Simulation summary

amorphous Ga-Zn mixed oxide with a molar Ga-to-Zn ratio of 1:2, O atom (neighbours Ga at 1.87 Å (which has 4 O), Zn at 1.99 Å (4 O), Zn at 2.12 Å (4 O), Zn at 2.16 Å (4 O)), quenched, defect-free, sample ID 1, 1 eV broadening applied, energy calibrant: measured ZnO peak by LAK with a full core hole on r2SCAN geometries (remark: not checked against measurements; a learned potential made the glass) → O K-edge XAS peak cross-section (1st of 2 peaks) 1.55 Mb, O K-edge absorption cross section at the 2nd of 2 peaks 0.50 Mb
amorphous InGaZnO4 (cooled at 270 K/ps), O atom (neighbours Zn at 1.86 Å (which has 3 O), Ga at 1.92 Å (4 O), Zn at 2.14 Å (5 O), In at 2.27 Å (5 O); 3.47 Å from the defect) at an O vacancy (charge +2; the missing O was bonded to 1 In and 2 Zn; nearest metals Zn at 2.6 Å, Zn at 2.7 Å, In at 3.1 Å, Zn at 3.5 Å and Ga at 3.6 Å), 1 eV broadening, energy scale calibrated to ZnO's measured peak by r2SCAN with a full core hole (remark: not checked against measurements; a learned potential made the glass; includes a lasting rearrangement of the glass) → O K-edge XAS peak cross-section (1st of 4 peaks) 1.02 Mb, O K-edge absorption cross section at the 2nd of 4 peaks 0.88 Mb, peak absorption cross section σ_peak at the oxygen K edge (3rd peak out of 4) 0.60 Mb, O K-edge XAS peak cross-section (peak 4 of 4) 0.41 Mb
amorphous In-Ga-Zn oxide (In:Ga:Zn = 5:1:6), O atom (neighbours Zn at 2.00 Å (which has 4 O), In at 2.09 Å (4 O), Zn at 2.11 Å (4 O), In at 2.30 Å (6 O); 2.69 Å from the defect) at an O vacancy (charge +2; the missing O was bonded to 2 In and 2 Zn; nearest metals Zn at 2.1 Å, In at 2.2 Å, In at 2.3 Å, Zn at 2.4 Å and Zn at 3.2 Å), 1 eV broadening, energy scale calibrated to ZnO's measured peak by r2SCAN with a full core hole (remark: not checked against measurements; a learned potential made the glass) → O K-edge peak absorption cross section (single peak) 1.21 Mb
amorphous In-Ga mixed oxide with a molar In-to-Ga ratio of 3:1, O atom (neighbours In at 2.06 Å (which has 6 O), In at 2.11 Å (6 O), In at 2.20 Å (6 O), In at 2.27 Å (5 O)), quenched, defect-free, sample ID 5, 1 eV broadening applied, energy calibrant: measured ZnO peak by r2SCAN with a full core hole (remark: not checked against measurements; a learned potential made the glass) → O K-edge XAS peak cross-section (1st of 2 peaks) 1.11 Mb, O K-edge absorption cross section at the 2nd of 2 peaks 0.83 Mb
amorphous In-Ga-Zn-O (In:Ga:Zn = 1:4:1), O atom (neighbours Ga at 1.87 Å (which has 4 O), Ga at 1.90 Å (5 O), Zn at 2.00 Å (4 O)), quenched, defect-free, sample ID 4, 1 eV broadening applied, energy calibrant: measured ZnO peak by LAK with a full core hole on r2SCAN geometries (remark: not checked against measurements; a learned potential made the glass) → O K-edge XAS peak cross-section (1st of 3 peaks) 1.11 Mb, O K-edge absorption cross section at the 2nd of 3 peaks 0.97 Mb, peak absorption cross section σ_peak at the oxygen K edge (3rd peak out of 3) 0.37 Mb
Ga2O3 in the amorphous state, O atom (neighbours Ga at 1.89 Å (which has 4 O), Ga at 1.91 Å (4 O), Ga at 2.01 Å (5 O); 1.68 Å from the defect) at an O vacancy (charge +2; the missing O was bonded to 3 Ga; nearest metals Ga at 1.6 Å, Ga at 2.0 Å, Ga at 2.1 Å, Ga at 3.6 Å and Ga at 3.6 Å), smeared by 1 eV, energy axis anchored to the peak position measured for ZnO by LAK with a full core hole on r2SCAN geometries (remark: not checked against measurements; a learned potential made the glass; includes a lasting rearrangement of the glass) → O K-edge XAS peak cross-section (1st of 2 peaks) 1.18 Mb, O K-edge absorption cross section at the 2nd of 2 peaks 0.54 Mb
amorphous In-Ga-Zn oxide (In:Ga:Zn = 1:1:2), O atom (neighbours Ga at 1.91 Å (which has 4 O), Ga at 1.94 Å (4 O), Zn at 1.95 Å (4 O)), defect-free, quenched sample 6, 1 eV broadening, energy scale calibrated to ZnO's measured peak by r2SCAN with half a core hole (remark: not checked against measurements; a learned potential made the glass) → O K-edge XAS peak cross-section (1st of 4 peaks) 1.08 Mb, O K-edge absorption cross section at the 2nd of 4 peaks 1.16 Mb, peak absorption cross section σ_peak at the oxygen K edge (3rd peak out of 4) 0.99 Mb, O K-edge XAS peak cross-section (peak 4 of 4) 0.59 Mb
amorphous In-Ga-Zn-O (In:Ga:Zn = 10:1:1), O atom (of a hydroxyl; neighbours In at 2.01 Å (which has 5 O), In at 2.16 Å (6 O), In at 2.49 Å (5 O); H at 1.043 Å; 1.04 Å from the defect) at interstitial H (charge +1; as a hydroxyl; nearest metals In at 2.5 Å, In at 2.6 Å, In at 2.6 Å, In at 2.7 Å and In at 3.2 Å), smeared by 1 eV, energy axis anchored to the peak position measured for ZnO by r2SCAN with half a core hole (remark: not checked against measurements; a learned potential made the glass) → O K-edge XAS peak cross-section (1st of 2 peaks) 0.68 Mb, O K-edge absorption cross section at the 2nd of 2 peaks 1.27 Mb
In2O3 in the amorphous state, O atom (neighbours In at 2.10 Å (which has 5 O), In at 2.15 Å (5 O), In at 2.17 Å (6 O), In at 2.18 Å (6 O)), quenched, defect-free, sample ID 6, 1 eV broadening applied, energy calibrant: measured ZnO peak by r2SCAN with half a core hole (remark: not checked against measurements; a learned potential made the glass) → O K-edge XAS peak cross-section (1st of 3 peaks) 1.44 Mb, O K-edge absorption cross section at the 2nd of 3 peaks 0.70 Mb, peak absorption cross section σ_peak at the oxygen K edge (3rd peak out of 3) 0.82 Mb
amorphous In-Ga-Zn oxide (In:Ga:Zn = 1:3:2), O atom (neighbours Ga at 1.92 Å (which has 4 O), Ga at 1.97 Å (4 O), In at 2.18 Å (5 O); 2.51 Å from the defect) at an O vacancy (charge +2; the missing O was bonded to 1 In and 2 Ga; nearest metals Ga at 2.3 Å, In at 2.3 Å, Ga at 2.8 Å, Ga at 3.2 Å and Ga at 3.2 Å), 1 eV broadening, energy scale calibrated to ZnO's measured peak by LAK with a full core hole on r2SCAN geometries (remark: not checked against measurements; a learned potential made the glass) → O K-edge XAS peak cross-section (1st of 5 peaks) 1.10 Mb, O K-edge absorption cross section at the 2nd of 5 peaks 0.71 Mb, peak absorption cross section σ_peak at the oxygen K edge (3rd peak out of 5) 0.66 Mb, O K-edge XAS peak cross-section (peak 4 of 5) 0.63 Mb, O K-edge XAS peak cross-section (peak 5 of 5) 0.56 Mb
amorphous In-Ga-Zn oxide (In:Ga:Zn = 2:2:1), O atom (neighbours Ga at 1.83 Å (which has 4 O), Ga at 1.84 Å (4 O), In at 2.27 Å (6 O)), defect-free, quenched sample 8, 1 eV broadening, energy scale calibrated to ZnO's measured peak by LAK with a full core hole on r2SCAN geometries (remark: not checked against measurements; a learned potential made the glass) → O K-edge XAS peak cross-section (1st of 4 peaks) 0.78 Mb, O K-edge absorption cross section at the 2nd of 4 peaks 0.87 Mb, peak absorption cross section σ_peak at the oxygen K edge (3rd peak out of 4) 0.81 Mb, O K-edge XAS peak cross-section (peak 4 of 4) 0.43 Mb
amorphous Ga-Zn mixed oxide with a molar Ga-to-Zn ratio of 1:5, O atom (of a hydroxyl; neighbours Zn at 2.01 Å (which has 4 O), Zn at 2.03 Å (4 O), Zn at 2.07 Å (4 O); H at 0.968 Å; 0.97 Å from the defect) at interstitial H (charge +1; as a hydroxyl; nearest metals Zn at 2.3 Å, Zn at 2.5 Å, Zn at 2.5 Å, Zn at 2.6 Å and Zn at 2.7 Å), smeared by 1 eV, energy axis anchored to the peak position measured for ZnO by LAK with a full core hole on r2SCAN geometries (remark: not checked against measurements; a learned potential made the glass) → O K-edge XAS peak cross-section (1st of 2 peaks) 1.29 Mb, O K-edge absorption cross section at the 2nd of 2 peaks 1.16 Mb
amorphous In-Zn oxide (In:Zn = 1:5), O atom (of a hydroxyl; neighbours Zn at 2.04 Å (which has 4 O), Zn at 2.13 Å (4 O), Zn at 2.17 Å (5 O); H at 0.975 Å; 0.97 Å from the defect) at interstitial H (charge +1; as a hydroxyl; nearest metals Zn at 2.4 Å, Zn at 2.4 Å, Zn at 2.5 Å, Zn at 2.8 Å and Zn at 2.8 Å), 1 eV broadening, energy scale calibrated to ZnO's measured peak by r2SCAN with half a core hole (remark: not checked against measurements; a learned potential made the glass) → O K-edge XAS peak cross-section (1st of 2 peaks) 1.21 Mb, O K-edge absorption cross section at the 2nd of 2 peaks 1.33 Mb
amorphous In-Ga-Zn-O (In:Ga:Zn = 1:1:4), O atom (neighbours Zn at 1.89 Å (which has 4 O), Zn at 1.94 Å (4 O), Zn at 1.95 Å (4 O)), quenched, defect-free, sample ID 6, 1 eV broadening applied, energy calibrant: measured ZnO peak by r2SCAN with a full core hole (remark: not checked against measurements; a learned potential made the glass) → O K-edge XAS peak cross-section (1st of 4 peaks) 1.11 Mb, O K-edge absorption cross section at the 2nd of 4 peaks 0.76 Mb, peak absorption cross section σ_peak at the oxygen K edge (3rd peak out of 4) 0.51 Mb, O K-edge XAS peak cross-section (peak 4 of 4) 0.46 Mb
amorphous In-Ga-Zn-O (In:Ga:Zn = 1:3:6), O atom (neighbours Zn at 1.86 Å (which has 4 O), Zn at 1.89 Å (4 O), Zn at 1.89 Å (4 O)), quenched, defect-free, sample ID 7, 1 eV broadening applied, energy calibrant: measured ZnO peak by r2SCAN with half a core hole (remark: not checked against measurements; a learned potential made the glass) → O K-edge XAS peak cross-section (1st of 5 peaks) 0.72 Mb, O K-edge absorption cross section at the 2nd of 5 peaks 1.08 Mb, peak absorption cross section σ_peak at the oxygen K edge (3rd peak out of 5) 1.01 Mb, O K-edge XAS peak cross-section (peak 4 of 5) 0.64 Mb, O K-edge XAS peak cross-section (peak 5 of 5) 0.52 Mb
amorphous Ga-Zn oxide (Ga:Zn = 2:1), O atom (neighbours Zn at 1.96 Å (which has 5 O), Zn at 1.98 Å (5 O), Ga at 2.00 Å (4 O), Zn at 2.02 Å (4 O)), defect-free, quenched sample 2, 1 eV broadening, energy scale calibrated to ZnO's measured peak by r2SCAN with a full core hole (remark: not checked against measurements; a learned potential made the glass) → O K-edge XAS peak cross-section (1st of 3 peaks) 0.93 Mb, O K-edge absorption cross section at the 2nd of 3 peaks 0.85 Mb, peak absorption cross section σ_peak at the oxygen K edge (3rd peak out of 3) 0.39 Mb
amorphous Ga-Zn mixed oxide with a molar Ga-to-Zn ratio of 5:1, O atom (neighbours Ga at 1.89 Å (which has 4 O), Ga at 1.92 Å (4 O), Ga at 1.97 Å (6 O), Zn at 2.07 Å (6 O)), quenched, defect-free, sample ID 3, 1 eV broadening applied, energy calibrant: measured ZnO peak by LAK with a full core hole on r2SCAN geometries (remark: not checked against measurements; a learned potential made the glass) → O K-edge XAS peak cross-section (1st of 3 peaks) 1.35 Mb, O K-edge absorption cross section at the 2nd of 3 peaks 0.86 Mb, peak absorption cross section σ_peak at the oxygen K edge (3rd peak out of 3) 0.52 Mb
amorphous In-Ga-Zn-O (In:Ga:Zn = 2:1:3), O atom (neighbours Ga at 1.87 Å (which has 4 O), Zn at 2.03 Å (4 O), In at 2.06 Å (3 O), Zn at 2.17 Å (4 O); 3.27 Å from the defect) at an O vacancy (charge +2; the missing O was bonded to 2 In and 2 Zn; nearest metals In at 2.4 Å, In at 2.4 Å, Zn at 2.6 Å, Zn at 3.4 Å and Zn at 3.5 Å), smeared by 1 eV, energy axis anchored to the peak position measured for ZnO by LAK with a full core hole on r2SCAN geometries (remark: not checked against measurements; a learned potential made the glass) → O K-edge XAS peak cross-section (1st of 4 peaks) 0.36 Mb, O K-edge absorption cross section at the 2nd of 4 peaks 0.74 Mb, peak absorption cross section σ_peak at the oxygen K edge (3rd peak out of 4) 0.96 Mb, O K-edge XAS peak cross-section (peak 4 of 4) 0.70 Mb
amorphous Ga-Zn mixed oxide with a molar Ga-to-Zn ratio of 1:1, O atom (of a hydroxyl; neighbours Ga at 1.83 Å (which has 4 O), Zn at 2.00 Å (4 O); H at 1.035 Å; 1.04 Å from the defect) at interstitial H (charge +1; as a hydroxyl; nearest metals Ga at 2.3 Å, Zn at 2.3 Å, Ga at 2.4 Å, Ga at 2.6 Å and Zn at 2.8 Å), smeared by 1 eV, energy axis anchored to the peak position measured for ZnO by LAK with a full core hole on r2SCAN geometries (remark: not checked against measurements; a learned potential made the glass) → O K-edge peak absorption cross section (single peak) 1.49 Mb
amorphous In-Zn mixed oxide with a molar In-to-Zn ratio of 2:1, O atom (neighbours Zn at 2.00 Å (which has 4 O), In at 2.07 Å (6 O), In at 2.15 Å (6 O), Zn at 2.16 Å (5 O)), quenched, defect-free, sample ID 8, 1 eV broadening applied, energy calibrant: measured ZnO peak by LAK with a full core hole on r2SCAN geometries (remark: not checked against measurements; a learned potential made the glass) → O K-edge XAS peak cross-section (1st of 3 peaks) 0.74 Mb, O K-edge absorption cross section at the 2nd of 3 peaks 0.91 Mb, peak absorption cross section σ_peak at the oxygen K edge (3rd peak out of 3) 0.32 Mb
amorphous In-Ga mixed oxide with a molar In-to-Ga ratio of 1:2, O atom (neighbours Ga at 1.80 Å (which has 5 O), Ga at 1.89 Å (6 O), In at 2.14 Å (6 O)), quenched, defect-free, sample ID 2, 1 eV broadening applied, energy calibrant: measured ZnO peak by LAK with a full core hole on r2SCAN geometries (remark: not checked against measurements; a learned potential made the glass) → O K-edge XAS peak cross-section (1st of 2 peaks) 1.11 Mb, O K-edge absorption cross section at the 2nd of 2 peaks 0.80 Mb
amorphous In-Ga-Zn-O (In:Ga:Zn = 4:1:1), O atom (neighbours Ga at 1.81 Å (which has 4 O), Zn at 1.96 Å (4 O), In at 2.11 Å (6 O)), defect-free, quenched sample 7, rearranged to a lower-energy structure, broadened by 1 eV, energy axis aligned to the experimental ZnO peak by r2SCAN with half a core hole (remark: not checked against measurements; a learned potential made the glass) → O K-edge peak absorption cross section (single peak) 1.17 Mb
amorphous In-Zn mixed oxide with a molar In-to-Zn ratio of 1:1, O atom (neighbours In at 2.08 Å (which has 6 O), In at 2.15 Å (6 O), In at 2.17 Å (6 O), In at 2.59 Å (6 O)), quenched, defect-free, sample ID 5, 1 eV broadening applied, energy calibrant: measured ZnO peak by LAK with a full core hole on r2SCAN geometries (remark: not checked against measurements; a learned potential made the glass) → O K-edge XAS peak cross-section (1st of 4 peaks) 0.75 Mb, O K-edge absorption cross section at the 2nd of 4 peaks 0.87 Mb, peak absorption cross section σ_peak at the oxygen K edge (3rd peak out of 4) 0.31 Mb, O K-edge XAS peak cross-section (peak 4 of 4) 0.34 Mb
amorphous In-Ga-Zn oxide (In:Ga:Zn = 2:3:1), O atom (neighbours Ga at 1.86 Å (which has 4 O), In at 2.08 Å (5 O), In at 2.09 Å (6 O)), defect-free, quenched sample 5, 1 eV broadening, energy scale calibrated to ZnO's measured peak by LAK with a full core hole on r2SCAN geometries (remark: not checked against measurements; a learned potential made the glass) → O K-edge XAS peak cross-section (1st of 3 peaks) 0.82 Mb, O K-edge absorption cross section at the 2nd of 3 peaks 0.85 Mb, peak absorption cross section σ_peak at the oxygen K edge (3rd peak out of 3) 0.42 Mb